DFT results

formula & symmetry & case & functional & calculated E_g [eV] \\
\hline
ScInGaAlO6 & R3 & - & DFT-PBEsol & 3.07 \\
lead hafnium titanium oxide Pb3HfTi2O9 & P4mm & - & DFT-PBE & 1.65 \\
Si3GeO8 & Pmm2 & - & DFT-HSE06 & 5.57 \\
boron phosphate (BPO4) & I-4 & at 15 GPa & PBE0 & 10.61 \\
magnesium cadmium zinc selenide MgCd2ZnSe4 & Amm2 & -3.6% uniaxial strain along [100] & PBE+D3(BJ) & 0.96 \\
B4N3P & Amm2 & - & DFT-HSE06 & 1.32 \\
AlB3N4 & Imm2 & - & HSE06@PBE & 4.59 \\
CsKTeCl6 & F-43m & +4.5% biaxial strain in the (111) plane & DFT-HSE06 & 3.58 \\
HfSnS2Se2 & - & atomically thin sheet & DFT-r2SCAN & 0.22 \\
W3Mo intermetallic & Pm-3m & - & DFT-PBE & 0.00 \\
As2SiWO8 & Pm & on the lattice of Sb2SiWO8 & PBE0@PBE & 4.35 \\
Hf2S3Se & Imm2 & - & LAK & 0.55 \\